DFT results

interstitial H in a heterostructure of amorphous HfO2 between TiN(001) electrodes, 1.6 Å from the outermost electrode layer at interface 1, areal density 8.6×10¹³ cm⁻² by DFT-HSE06 (remark: one site in one model) -> number of Bader electrons that the electrode gains from the defect -0.40, Bader charge of the H atom -0.59 e